Computed values

Crystal  Space group  System  Method  Remark  Result
strontium nickel oxide Sr18Ni6O29  Pmmm, #47  -  DFT-r2SCAN  -  volume 14.0 Å³ per atom
ordered GaSe0.5S0.5  R3m, #160  -  r2SCAN+rVV10  -  net moment 0.00 μB per atom
lithium magnesium arsenide Li2MgAs2  P31m, #157  -  r2SCAN+rVV10  -  theoretical band gap 0.00 eV
ruthenium osmium oxide RuOs2O6  P42/mnm, #136  double counting: fixed, bands: pbesol, kelvin: 600  PBEsol+DMFT at 600 K with a fixed double counting, paramagnetic  -  paramagnet's gap by DMFT 0.0 eV; mass enhancement by DMFT 1.08; electronic heat capacity coefficient γ by DMFT, per formula unit 16.6 mJ/(mol K²); paramagnet's largest lasting local moment along one axis by DMFT 0.27 μB; largest instantaneous local moment along one axis by DMFT 1.44 μB
CrV7Si3BO16  R3m  -  DFT-r2SCAN  -  largest atomic moment 2.05 μB; magnetisation 0.00 T; lead of parallel spins over the best other order -412 meV per magnetic atom
molybdenum iridium germanide Mo4Ir5Ge  C2/m, #12  -  DFT-r2SCAN  -  energy of formation -0.30 eV per atom
Sr5P2O2  I4/mmm, #139  -  DFT-r2SCAN  -  density 3.87 g/cm³; energy above competing phases 105 meV/atom; cohesive energy 4.32 eV/atom
FeCuC  C2/m  -  DFT-r2SCAN  -  energy of formation 0.06 eV per atom
Sc2O2Se  P-3m1, #164  -  AFQMC on cohesion (against r2SCAN+rVV10)  -  correction by AFQMC to the cohesive energy -0.24 eV per atom
bismuth copper gallium oxide Bi2CuGaO6  R3, #146  -  DFT-HSE06  -  volume 12.0 Å³ per atom
AlSi3C3N  R3m, #160  -  DFT-r2SCAN  -  density 3.23 g/cm³; energy above competing phases 30 meV/atom; cohesive energy 6.26 eV/atom
CuFeHf2O6  R3  -  r2SCAN+U  the magnetic order is undecided  largest atomic moment 3.90 μB; magnetisation 0.50 T; lead of parallel spins over the best other order 0.0 meV per magnetic atom
Fe5OsAl2  Immm  -  r2SCAN with spin-orbit coupling, self-consistent  -  self-consistent anisotropy constant K in r2SCAN 1.20 MJ/m³; self-consistent anisotropy energy per magnetic atom in r2SCAN 0.149 meV
VCo3Pd2 intermetallic  Pmmm, #47  -  DFT-r2SCAN  -  density 9.48 g/cm³; energy above competing phases 129 meV/atom; cohesive energy 4.54 eV/atom; states at Fermi level 0.85 per eV per atom
copper cobalt iron oxide CuCo2FeO5  Cmcm, #63  -  r2SCAN+U  -  net moment 0.00 μB per atom
zinc aluminum silicide ZnAl2Si2  P3, #143  -  DFT-r2SCAN  -  theoretical band gap 0.00 eV
manganese palladium germanide MnPdGe2  Pmc21, #26  -  DFT-r2SCAN  -  volume 15.8 Å³ per atom
Mn2Co4Ga intermetallic  Immm, #71  -  DFT-r2SCAN  -  net moment 1.63 μB per atom
scandium germanide Sc6Ge  P-31m, #162  -  DFT-r2SCAN  -  energy of formation -0.10 eV per atom
Mn2RhIr  Cmmm  -  DFT-r2SCAN  -  shear modulus 124 GPa; Young's modulus 307 GPa
hafnium chromium phosphide HfCrP  Pnma, #62  (112) slab  DFT-r2SCAN  -  surface energy 1.87 J/m²
Li3CaCuTe3  P21/m  -  r2SCAN+rVV10  -  bulk modulus 38 GPa
magnesium tungsten nitride MgW2N4  R-3m, #166  -  DFT-r2SCAN  -  bulk modulus 310 GPa
zirconium iron cobalt nitride Zr3FeCo2N  Fd-3m, #227  -  DFT-r2SCAN  -  net moment 0.66 μB per atom